Calculated properties

| Compound | Space group | System | Theory | Remark | Result | expt. |
|---|---|---|---|---|---|---|
| monoclinic Mg₂GeSiN₄ | Pc | - | PBE0+D3(BJ) | - | calculated largest E_g near the Fermi energy 5.578 eV; calculated HOMO-LUMO gap 5.578 eV | - |
| TaNb2CN2 | Immm | (010) surface, 4.4 Å film | DFT-LDA | - | nearest-neighbor distance averaged over all atoms 2.141 angstrom; slab thickness d between the centres of the outermost atoms 2.526 angstrom; closest atom–atom distance 2.065 angstrom | - |
| monoclinic HfZrO₄ | P2₁/m | (010) surface, 5.4 Å thin film | LAK | - | ionization potential (IP) 5.88 eV | - |
| rhombohedral CoNiSi₄ | R-3m | Ir_Ni defect, substituted fraction x = 1/4 | DFT-LDA | - | density of states N(E) averaged over approximately E_F ± 0.4 eV 0.233 states/eV per atom | - |
| rokühnite (H₄FeO₂Cl₂) | - | (110) surface, 5.8 Å thin film | GGA-PBE | - | surface energy σ 0.09 J/m^2 | - |
| SnSi2CGe2 | Imm2 | (100) surface, 7.7 Å film | GGA-PBEsol | - | work function 4.80 eV | - |
| C40 CrSi₂ | - | (0001) surface, 8.4 Å thin film | rSCAN | - | work function 4.23 eV | CrSi2 (P6222): work function 3.78 eV |
| Janus PtSSe | P3m1 | V_S× defect, 27-atom supercell, referenced to the pure elements | PET-MAD-S 1.6 (machine-learned potential) | doubtful: it includes the strain energy of another functional's geometry | E_form 1.91 eV | - |
| ZnTiO₂Cl₂ | - | Br_Cl defect (next to 2 Ti) in a sheet, substituted fraction x = 1/8 | HSE03 | doubtful | EA 4.96 eV | - |
| GaBi | P4/nmm | (100) surface, 4.7 Å film | GGA-PBE | - | surface energy σ 0.32 J/m^2 | - |
| orthorhombic Cd₂Zn₂SeS₃ | Fmm2 | - | PET-OMat-S+D3(BJ) (machine-learned potential) | - | cell volume per atom 23.0 Å³/atom | - |
| MoN | P63/mmc | - | GGA-PBEsol | doubtful: the average over energy may be far from the value at the Fermi level itself, and can even change the other way | density of states N(E) averaged over approximately E_F ± 0.4 eV 0.412 states/eV per atom | - |
| SnGeS4 | P2/m | sheet, 1 layer | HSE06@PBE | - | EA 5.33 eV | - |
| Nb2Cd3Sb3P | R3m | - | LAK | - | density of states N(E) averaged over approximately E_F ± 0.4 eV 0.620 states/eV per atom | - |
| monoclinic TiPdSi₂ | P2₁/m | - | GGA-PBEsol | - | unit cell dimension a 4.873 angstrom; lattice constant b 3.513 angstrom; c-axis length 6.901 angstrom; theoretical density 5.927 g/cm3; nearest-neighbor distance averaged over all atoms 2.422 angstrom; conventional unit-cell parameter β 93.47 ° | - |
| trigonal Ni₂In₃ | P-3m1 | - | GGA-PBE | - | density of states N(E) averaged over approximately E_F ± 0.4 eV 0.363 states/eV per atom | - |
| monoclinic Al₃Nb₃N₈ | Pm | - | GGA-PBE | - | theoretical density 4.085 g/cm3; nearest-neighbor distance averaged over all atoms 1.907 angstrom; unit cell dimension a 8.033 angstrom; lattice constant b 3.304 angstrom; c-axis length 8.128 angstrom; conventional unit-cell parameter β 117.2 ° | - |
| cubic PaS₂ | Fm-3m | - | HSE | - | magnetization M 0.33 μB/atom | - |
| trigonal Ga₃PAsSb | P3m1 | (11-20) surface, 6.2 Å thin film | WC | - | calculated minimum direct energy gap 0.437 eV | - |
| Fe₃Co₂ | - | (0001) film, slab thickness ca. 8 Å, Miller indices {111} in the underlying cubic lattice, Pt substitution at the outermost Co positions | GGA-PBE | - | nearest-neighbor distance averaged over all atoms 2.445 angstrom; thickness between the outermost atoms 7.469 angstrom; distance from a substituted site to the nearest host atom in the film 2.469 angstrom | - |
| rhombohedral Ti₃Hf₂C₂N₃ | R3m | V_Ti× defect (site 3 of 3), 40-atom supercell, referenced to the pure elements | GGA-PBEsol | - | E_form 6.37 eV | - |
| orthorhombic Zn₂Cd₂SSeTe₂ | Pmm2 | - | MACE-MPA-0 (machine-learned potential) | - | G_VRH 17.13 GPa; E_VRH 45.52 GPa; frequency of the highest optical mode at Γ in the computed cell 246.0 cm⁻¹; ΔE_mix vs. Pmm2 Cd₄SSeTe₂ and Pmm2 Zn₄SSeTe₂ 10.56 meV per atom; Poisson's ratio from the Hill-averaged bulk and shear moduli 0.329; longitudinal acoustic velocity (polycrystalline average) 3.592 km s⁻¹ | - |
| Al6As4PSb | Cm | Sn substituting for Al (site 5 of 6), 1 in 12 | GGA-PBE | - | unit cell dimension a 21.28 angstrom; lattice constant b 4.130 angstrom; c-axis length 7.128 angstrom; avg. dopant–NN distance (4 neighbors) 2.705 angstrom; change in cell volume per atom 2.164 % | - |
| monoclinic GaAl₅ | C2/m | - | GGA-PBEsol | - | density of states N(E) averaged over approximately E_F ± 0.2 eV 0.405 states/eV per atom | - |
| monoclinic Ba₂LaTaO₆ | C2/m | (010) surface, 12.1 Å thin film | GGA-PBEsol | - | EA 2.42 eV | - |
| trigonal MoSi₄C₅ | P3m1 | V_Si× defect (site 1 of 4), 40-atom supercell, referenced to the pure elements | MACE-MPA-0 (machine-learned potential) | - | E_form 5.24 eV | - |
| rhombohedral Cd₄SSeTe₂ | R3m | Sb_Te defect (site 2 of 2), substituted fraction x = 1/8 | AM05 | doubtful: the moment doesn't fit the electron count, so bands are partly filled on this k-mesh | cell spin magnetic moment 0.575 Bohr magnetons; maximum site-projected spin moment 0.230 Bohr magnetons | - |
| monoclinic MoSSe | Cm | sheet, 2-layer | rev-vdW-DF2 | - | effective mass of electrons 0.63 m_e | - |
| Al₂Cu | - | (100) film, thickness ~9 Å, Co replacing the outermost Al atoms | r²SCAN | doubtful | work function 4.50 eV | - |
| layered perovskite Sr₂VO₄ | - | (001) surface, 12.6 Å thin film | GGA-PBE | - | magnetization M 0.11 μB/atom | - |
| MoVSeTe3 | P3m1 | neutral Mo-on-Te antisite (site 3 of 3), 24-atom cell, from the pure elements | PET-OMat-S (machine-learned potential) | doubtful: it includes the strain energy of another functional's geometry | E_form 3.86 eV | - |
| tetragonal ZrTi₃O₈ | I-42m | - | GGA-PBE | - | frequency of the highest optical mode at Γ in the computed cell 770.8 cm⁻¹ | - |